Simulation summary

PdMoO4 in P2/c, no. 13 was studied in r2SCAN, where its mean distance from the Pd site to its 6 nearest neighbours equals 2.149 Å.
Within r2SCAN+D3(BJ), Pd3TiTeSe7 in Cm is found to have a mean distance from the Pd site to its 6 nearest neighbours of 2.547 Å.
Within PBEsol, PdPt2Al4 in C2/m, no. 12 is found to have a mean distance from the Pd site to its 6 nearest neighbours of 2.569 Å.